First-principles data

DFT (PBEsol) gives Y4Hf3ZrBi4 [C2/m] a θ_D from elastic constants of 229.9 K.